[r²SCAN+rVV10] K2SnAs2S6 (P-3, trigonal): K phonon band center = 108 cm-1, Sn phonon band center = 136 cm-1, As phonon band center = 173 cm-1, S phonon band center = 225 cm-1
[HSE06+SOC] MgGeF6 (Fm-3m, cubic), positive charge carriers (holes): thermopower S with 1e+18 carriers/cm³ at 900 K = 892 μV K⁻¹, thermopower S with 1e+19 carriers/cm³ at 900 K = 694 μV K⁻¹, thermopower S with 1e+20 carriers/cm³ at 900 K = 495 μV K⁻¹, thermopower S with 1e+21 carriers/cm³ at 900 K = 296 μV K⁻¹
[r²SCAN+SOC] defect chalcopyrite CdGa2S4, electrons as charge carriers: (PF/τ)_max (300 K) = 2.0 ×10¹⁰ W/(m K² s), (PF/τ)_max (600 K) = 5.4 ×10¹⁰ W/(m K² s), (PF/τ)_max (900 K) = 9.7 ×10¹⁰ W/(m K² s)
[r²SCAN] dravite (NaMg3Al6Si6O18(BO3)3(OH)4): static dielectric constant = 6.5
[r²SCAN+SOC] Ag2MgSnSe4 (I-42m, tetragonal), electrons as charge carriers (remark: The undoped crystal's own electrons and holes change the coefficient by 10 μV/K or more up to 10¹⁸ per cm³ at 600 K and up to 10¹⁹ at 900 K, and the second set's often at heavier doping and lower temperature too. Those values hang on the gap, and on giving electrons and holes the same relaxation time. r2SCAN usually makes a gap too narrow. HSE06 gives these bands a gap of 0.97 eV): thermopower S with 1e+18 carriers/cm³ at 600 K = -299 μV K⁻¹, thermopower S with 1e+19 carriers/cm³ at 600 K = -144 μV K⁻¹, thermopower S with 1e+20 carriers/cm³ at 600 K = -55 μV K⁻¹
[r²SCAN] CuCr4GeS8 (F-43m): square root of the per-axis mean-square displacement (MSD) of Cu at 298 K = 0.101 Å, square root of the per-axis mean-square displacement (MSD) of Cr at 298 K = 0.077 Å, square root of the per-axis mean-square displacement (MSD) of Ge at 298 K = 0.083 Å, square root of the per-axis mean-square displacement (MSD) of S at 298 K = 0.083 Å
[r²SCAN+U and HSE06] BiScCr2O6 (R3, rhombohedral): second-order elastic constant C11 = 319 GPa, second-order elastic constant C12 = 154 GPa, second-order elastic constant C13 = 113 GPa, second-order elastic constant C33 = 211 GPa, second-order elastic constant C44 = 97.8 GPa, second-order elastic constant C14 = -11.6 GPa
[r²SCAN] Zn3Al2S6 (R3, rhombohedral): vibrational Helmholtz free energy at 50 K = 45 meV atom⁻¹, vibrational Helmholtz free energy at 100 K = 43 meV atom⁻¹, vibrational Helmholtz free energy at 200 K = 29 meV atom⁻¹, vibrational Helmholtz free energy at 298 K = 5 meV atom⁻¹, vibrational Helmholtz free energy at 600 K = -106 meV atom⁻¹, vibrational Helmholtz free energy at 1000 K = -312 meV atom⁻¹
[r²SCAN] YBO2Se (Cmc21): theoretical Eg of the non-polar reference phase = 3.08 eV
[r²SCAN] GaIrS (Pmn21): ε_inf = 17.1, lattice contribution to the static dielectric constant = 6.84, real part of the refractive index = 4.14, refractive index anisotropy (Δn) = 0.418, sub-gap reflectivity R = 0.373, electronic polarizability = 9.84 Å³ per formula unit
[r²SCAN+U] Li2MnSiO4 (Pmn21, orthorhombic), at 600 K: cubic anharmonicity of the forces at classical thermal amplitudes as a percentage of the harmonic term = 22, % of heat-carrying phonon scattering from 4ph processes = 10, percentage of κ_lat carried by phonon coherences = 11
[r²SCAN] La2ScSbO7 (Imma, orthorhombic): root mean square displacement (RMSD) of Sb along the crystallographic a axis at 298 K = 0.052 Å, Sb rms displacement from equilibrium along b, ⟨u_b²⟩^(1/2), at 298 K = 0.051 Å, √⟨u_c²⟩ of Sb at 298 K = 0.052 Å, root mean square displacement (RMSD) of O along the crystallographic a axis at 298 K = 0.078 Å, O rms displacement from equilibrium along b, ⟨u_b²⟩^(1/2), at 298 K = 0.077 Å, √⟨u_c²⟩ of O at 298 K = 0.078 Å
[r²SCAN+U and HSE06] MgNi2O3 (Immm, orthorhombic): highest polar longitudinal optical phonon frequency = 640 cm-1
[r²SCAN+rVV10] Ga2Te5 (C2/m), at 600 K: lattice thermal conductivity κL = 1.3 W/m·K, isotope-pure lattice thermal conductivity (LTC) = 1.3 W/m·K, polycrystalline lattice thermal conductivity (100 nm grain size) = 1.1 W/m·K, lattice thermal diffusivity = 1.0 mm²/s, isochoric heat capacity per unit volume = 1.28 MJ/(m³ K), heat-capacity-weighted relative anharmonic linewidth (% of phonon frequency) = 4.7
[r²SCAN] Ca3Co(CN)3 (P63/m): theoretical minimum direct energy gap = 1.57 eV
[r²SCAN+SOC] defect chalcopyrite CdIn2Te4, positive charge carriers (holes): thermopower S with 1e+18 carriers/cm³ at 600 K = 560 μV K⁻¹, thermopower S with 1e+19 carriers/cm³ at 600 K = 367 μV K⁻¹, thermopower S with 1e+20 carriers/cm³ at 600 K = 196 μV K⁻¹, thermopower S with 1e+21 carriers/cm³ at 600 K = 69 μV K⁻¹
[r²SCAN] Ru(TeO3)2 (P21/c): Ru phonon band center = 262 cm-1, Te phonon band center = 167 cm-1, O phonon band center = 441 cm-1
[r²SCAN] Ag5(BF4)F4 (I-4, tetragonal): Kurtz–Perry effective second-harmonic generation coefficient dKP = 2.07 pm/V, d_max for E(2ω) ∥ E(ω) = 2.83 pm/V, Miller coefficient = 0.240 pm/V
[r²SCAN+rVV10] NbN2F5 (Imm2, orthorhombic): frequency of the highest phonon mode = 2417 cm-1, ⟨ωph⟩ = 348 cm-1, Debye temperature ΘD based on the mean phonon frequency ⟨ω⟩ = 668 K, largest gap in the vibrational density of states (VDOS) = 1664 cm-1, E_ZPE = 64.8 meV atom⁻¹, cv at 298 K = 0.745 J/g·K
[GGA-PBEsol] GdInO3 (P63cm) (remark: signs depend on the cell's orientation): piezoelectric constant d15 = 0.3 pC/N, piezoelectric constant d31 = -0.4 pC/N, piezoelectric constant d33 = 0.5 pC/N
[r²SCAN] SrPtO3 (Cmcm, orthorhombic): root mean square displacement (RMSD) of Sr along the crystallographic a axis at 298 K = 0.064 Å, Sr rms displacement from equilibrium along b, ⟨u_b²⟩^(1/2), at 298 K = 0.074 Å, √⟨u_c²⟩ of Sr at 298 K = 0.072 Å, root mean square displacement (RMSD) of Pt along the crystallographic a axis at 298 K = 0.046 Å, Pt rms displacement from equilibrium along b, ⟨u_b²⟩^(1/2), at 298 K = 0.055 Å, √⟨u_c²⟩ of Pt at 298 K = 0.051 Å
[HSE06+SOC] CaGa2Se2S2 (Cccm, orthorhombic), electrons as charge carriers: peak τ-scaled power factor σS²/τ at room temperature under the constraint abs(S) ≥ 100 μV K⁻¹ = 9.5 ×10¹⁰ W/(m K² s)
[r²SCAN] BiMg2AlO6 (R3): second-order elastic constant C15 = -16.0 GPa
[r²SCAN] CaZnOS (Cmc21, orthorhombic), at 600 K: median heat-carrier MFP = 17 nm, median velocity of the phonons responsible for heat conduction = 2.8 km/s, median relaxation time of heat-carrying phonons = 6.0 ps